Simulation summary

1. α-quartz SiO₂ in P3₂21, substitutional vanadium on the Si site, charge 0, spin 1/2, about C2 symmetry, nucleus: V with 4 O at 1.76 to 1.77 Å, part of the defect and with the most spin: DD-PBE0 on HSE06 geometries (remark: not checked against measurements) vanadium-51 quadrupolar coupling CQ 7.85 MHz